With DFT (PBEsol), we obtain for CuTh2 [No. 140] a shear modulus of 34 GPa and a Young's modulus of 90 GPa. Calculations on SbTl [No. 12] with r2SCAN+rVV10 yield a net moment of 0.00 μB per atom. Calculations on CuNe63 [No. 225] with rev-vdW-DF2 yield a volume of 22.5 Å³ per atom. With r2SCAN meta-GGA, we obtain for N6Nb3Ti [No. 11] an energy of formation of -1.12 eV per atom. With r2SCAN, harmonic, we obtain for As2O8SrZr [No. 12] a lowest optical phonon at Γ (negative if imaginary) by r2SCAN of -42 cm⁻¹, a highest phonon at Γ without the LO shift by r2SCAN of 947 cm⁻¹, a lowest phonon among the waves that double the cell (negative if imaginary) by r2SCAN of -55 cm⁻¹, a most imaginary phonon (negative, or 0 if there is none) by r2SCAN of -55 cm⁻¹ and a top of the phonon spectrum by r2SCAN of 964 cm⁻¹. With r2SCAN+rVV10, we obtain for a (0001)-oriented surface of moncheite (PtTe2) a surface energy of 0.26 J/m². With HSE06 hybrid DFT, we obtain for wolframite-type MgWO4 [P2/c] a net moment of 0.00 μB per atom. With r2SCAN meta-GGA, we obtain for a (310)-oriented surface of MgO8Si2Sr3 [No. 15] an ionization potential of 6.03 eV. Calculations on MoN2Y [No. 2] with r2SCAN meta-GGA yield a bulk modulus of 202 GPa. With HSE06 hybrid DFT, we obtain for AsIn24O56V7 [No. 42] a theoretical band gap with spin-orbit coupling of 2.81 eV. Calculations on O2Ti-II with r2SCAN+rVV10 (on a learned potential's structures, which DFT didn't relax again where its forces were small, with any size correction from that potential's own relaxations) (remark: here with no correction for the supercell's size) yield a migration barrier for O by vacancies in all three directions of 1.56 eV. Calculations on NbRu2Tb [No. 123] with r2SCAN meta-GGA yield a density of 10.69 g/cm³, an energy above competing phases of -54 meV/atom and a states at Fermi level of 0.46 per eV per atom. With r2SCAN meta-GGA, we obtain for the (110) surface of Ti2IrB2 [Pnnm] a surface energy of 2.93 J/m². Calculations on a (010)-oriented surface of Ca2MoO4 [No. 61] with r2SCAN+U yield a surface energy of 1.09 J/m². Calculations on Mn5O12V4 [No. 15] with r2SCAN+U yield a density of 4.70 g/cm³ and an energy above competing phases of 13 meV/atom. With r2SCAN meta-GGA, we obtain for K4IrO5 [I4] a net moment of 0.00 μB per atom. Calculations on a (031)-oriented surface of O4Rh2Sr [No. 59] with r2SCAN meta-GGA yield a surface energy of 1.56 J/m². Calculations on B6Ni12Sc [No. 36] with DFT (PBEsol) yield a volume of 9.7 Å³ per atom. Calculations on the (110) surface of CuHg8Zn7O16 [C2/m] with r2SCAN meta-GGA yield a surface energy of 0.79 J/m². Calculations on Ge2Se6Si [No. 15] with r2SCAN+rVV10 yield a theoretical least direct gap of 1.39 eV. Calculations on a H(i) center in S6Sb3Tb [No. 11] with the study of a defect (r2SCAN+rVV10, against HSE06's band edges) yield a formation energy of interstitial H⁺ at the valence-band top of 0.23 eV and a defect's formation energy in mid-gap, under the growth that favours it of 0.99 eV. Calculations on a (0001)-oriented surface of Al2CN2Ti4V [No. 160] with r2SCAN meta-GGA yield a surface energy of 2.46 J/m². With r2SCAN+rVV10, we obtain for Hg7Cd4 [P-6m2] a volume of 23.5 Å³ per atom. Calculations on MoGeSi [I4mm] with r2SCAN meta-GGA yield a theoretical band gap of 0.00 eV.